Simulation summary

isolated (0001)-oriented La2O3 film with 6 cation layers, taken from the hexagonal P-3m1 structure, indexed on a 3.9 × 3.9 × 6.1 Å cell, 2×2 cell, bare, doped with 1 Hf for La and 1 N for O per 53 Å² cell, dopants in the middle layers; r²SCAN+rVV10 (remark: not checked against measurements); dopant-induced mean bond-vector change of cation layer 1 (counted from each surface and averaged over both faces): 0.08 Å; dopant-induced mean bond-vector change of cation layer 2 (counted from each surface and averaged over both faces): 0.10 Å; dopant-induced mean bond-vector change of cation layer 3 (counted from each surface and averaged over both faces): 0.20 Å